We ran HSE06 on r²SCAN geometries on ZnO (P63mc) with Bi on 6.25% of the Zn sites (2.6×10²¹ cm⁻³) (periodic array of neutral dopants, at the undoped r2SCAN lattice, no spin-orbit coupling) (remark: this method missed its lab check) and found that its free-carrier optical mass for light polarised along c (rigid-band host, equal electron concentration) is 0.538 m_0 and its rigid-band optical mass m*_opt perpendicular to c of the undoped crystal at matched electron density is 0.557 m_0.